| Formula | Space group | Case | Theory | Remark | Result |
|---|---|---|---|---|---|
| HfZr<sub>2</sub>TiO<sub>8</sub> | Pm, No. 6 | biaxially strained by +2% in the (001) plane | GW (G0W0 from PBE) | - | calculated smallest valence-to-conduction band gap at the same k-point 5.758 eV |
| Cd<sub>2</sub>Zn<sub>3</sub>S<sub>2</sub>Se<sub>3</sub> | Imm2, No. 44 | uniaxial strain ∥ [010]: -2.25% | v2-sregTM | - | calculated smallest valence-to-conduction band gap at the same k-point 1.309 eV |
| W<sub>3</sub>Te<sub>2</sub>S<sub>4</sub> | P1, No. 1 | - | rVV10 | - | hole effective mass m<sub>h</sub>* harmonically averaged over directions 0.949 m0; isotropic shear modulus μ (Hill approximation) 25.89 GPa; Young's modulus (Voigt–Reuss–Hill average) 66.09 GPa; maximum zone-centre vibrational frequency of the computational cell 381.7 1/cm; mixing enthalpy with respect to R3m WS<sub>2</sub> and R3m WTe<sub>2</sub> 10.35 meV per atom; polycrystalline Poisson's ratio ν (Hill average) 0.276 |
| Zr<sub>2</sub>AgCu | P4/mmm, No. 123 | - | SOGGA | - | near-Fermi-level density of states (DOS, window half-width ≈ 0.2 eV) 0.935 states/eV per atom; mean carrier speed at the Fermi energy 4.429 10⁵ m/s; isotropic shear modulus μ (Hill approximation) 45.02 GPa; Young's modulus (Voigt–Reuss–Hill average) 120.2 GPa; elastic modulus C<sub>11</sub> 158.8 GPa; elastic modulus C<sub>12</sub> 87.69 GPa |
| BeMg3SeTeS2 | Cm | +0.8% strain applied along the [010] axis | DFT (r2SCAN) | - | longest center-to-vertex distance in the Te coordination polyhedron 2.791 Å; average Poisson strain -0.259 % |
| zinc telluride | F-43m, No. 216 | uniaxial strain ∥ [110]: +2.4% | SG4 | - | total energy per atom referenced to zero strain 2.930 meV per atom; uniaxial stress (tension positive) 1.450 GPa |
| AlPSiSe | P3m1, No. 156 | - | r²SCAN+D3(BJ) | - | volume 22.5 Å³/atom |
| CdHg<sub>2</sub>ZnTe<sub>4</sub> | P3m1, No. 156 | - | DFT (LDA) | - | volume 31.9 Å³/atom |
| CsRbLi<sub>3</sub>I<sub>5</sub> | Cm, No. 8 | - | DFT-PBEsol | - | E<sub>form</sub> -1.50 eV atom⁻¹ |
| HfGe2 | P6222 | - | WC | - | near-Fermi-level density of states (DOS, window half-width ≈ 0.2 eV) 0.372 states/eV per atom |
| In<sub>2</sub>AlGa<sub>2</sub>P<sub>4</sub>As | Cm, No. 8 | - | PET-OMat-S+D3(BJ) (machine-learned potential) | - | isotropic shear modulus μ (Hill approximation) 38.40 GPa; Young's modulus (Voigt–Reuss–Hill average) 97.75 GPa; maximum zone-centre vibrational frequency of the computational cell 430.0 1/cm; mixing enthalpy with respect to Imm2 In<sub>2</sub>Al<sub>3</sub>P<sub>4</sub>As and Imm2 In<sub>2</sub>Ga<sub>3</sub>P<sub>4</sub>As -1.682 meV per atom; polycrystalline Poisson's ratio ν (Hill average) 0.273; empirically predicted hardness H<sub>V</sub> 5.799 GPa |
| RuPt | P4/mmm, No. 123 | shear strain of +5.4% between the [100] and [001] directions | hybrid DFT (HSE06) | - | lowest zone-center optical phonon frequency (negative if imaginary) 140.3 1/cm |
| AgCu2AsTe4 | I-42m | - | hybrid DFT (HSE06) | - | volume 28.2 Å³/atom |
| In<sub>4</sub>AlPAs<sub>4</sub> | Imm2, No. 44 | - | PET-OMat-S (machine-learned potential) | - | lowest zone-center optical phonon frequency (negative if imaginary) 44.92 1/cm |
| SrPb<sub>3</sub>Te<sub>4</sub> | Cmmm, No. 65 | - | DFT-PBEsol | doubtful | electron effective mass 0.13 m0 |
| MgSc<sub>2</sub>Pd<sub>3</sub> | P4/mmm, No. 123 | +3.6% [110] uniaxial strain, lateral dimensions fixed | hybrid DFT (HSE06) | - | lowest zone-center optical phonon frequency (negative if imaginary) 70.89 1/cm |
| GaAl<sub>4</sub>As<sub>5</sub> | I-4m2, No. 119 | at the lattice parameters of GaAl<sub>4</sub>P<sub>5</sub> | hybrid DFT (HSE06) | - | calculated band-gap energy 1.87 eV |
| Sc<sub>2</sub>SnS<sub>4</sub> | R-3m, No. 166 | - | HSE06+D3(BJ) | - | volume 23.2 Å³/atom |
| Re<sub>3</sub>SnGe<sub>2</sub> | P6/mmm, No. 191 | - | DFT (r2SCAN) | - | calculated band-gap energy 0.00 eV |
| Al7NP3As3 | R3m | - | PET-OMat-S+D3(BJ) (machine-learned potential) | - | lowest zone-center optical phonon frequency (negative if imaginary) 42.32 1/cm |
| Y<sub>4</sub>RuZn<sub>3</sub> | P4/mmm, No. 123 | - | PET-OMat-S (machine-learned potential) | - | bulk modulus K 66 GPa |
| Zr<sub>4</sub>CuPdAs<sub>6</sub> | I-42m, No. 121 | - | DFT-PBEsol | - | E<sub>form</sub> -0.82 eV atom⁻¹ |
| discandium carbide | Fd-3m, No. 227 | - | DFT-PBEsol | - | polycrystalline Poisson's ratio ν (Hill average) 0.253; isotropic aggregate V<sub>P</sub> 6.876 km/s; v<sub>t</sub> (polycrystal) 3.955 km/s; elastic Debye temperature θ<sub>D</sub> 506.3 K |
| VTaSi | P4/nmm, No. 129 | - | TM | - | near-Fermi-level density of states (DOS, window half-width ≈ 0.2 eV) 0.739 states/eV per atom |
| MgZn<sub>4</sub>S<sub>5</sub> | R3m, No. 160 | - | r²SCAN+rVV10 | - | hole effective mass m<sub>h</sub>* harmonically averaged over directions 0.493 m0 |
| SiCl3 | R-3 | at 8 GPa | optPBE-vdW | - | lowest zone-center optical phonon frequency (negative if imaginary) 66.47 1/cm |
| HfZr<sub>2</sub>N | C2, No. 5 | - | DFT (LDA) | - | near-Fermi-level density of states (DOS, window half-width ≈ 0.2 eV) 0.619 states/eV per atom |
| Co2Zn2Ge | P-3m1 | -1.6% uniaxial strain along [11-20] | DFT (r2SCAN) | - | near-Fermi-level density of states (DOS, window half-width ≈ 0.2 eV) 0.574 states/eV per atom; total energy per atom referenced to zero strain 1.837 meV per atom; uniaxial stress (tension positive) -2.688 GPa |
| Zr<sub>2</sub>PtPdAl<sub>2</sub> | P-6m2, No. 187 | at the lattice parameters of Zr<sub>2</sub>PtPdGa<sub>2</sub> | DFT-PBEsol | - | ⟨d<sub>NN</sub>⟩ 2.680 Å; average Al-site bond length (3 nearest neighbors) 2.576 Å |
| YScInN<sub>3</sub> | I4mm, No. 107 | ε<sub>biax</sub> = +1.6% in the (001) plane, all other strains zero | DFT (r2SCAN) | - | total energy per atom referenced to zero strain 7.831 meV per atom; mean in-plane stress σ<sub>∥</sub> (positive = tensile) 6.103 GPa |
| InGeSb | Cm, No. 8 | - | hybrid DFT (HSE06) | - | lowest zone-center optical phonon frequency (negative if imaginary) 34.89 1/cm |
| chromium disilicide | P4/mmm, No. 123 | - | hybrid DFT (HSE06) | not the ground state | magnetic moment per atom 0.64 Bohr magnetons per atom |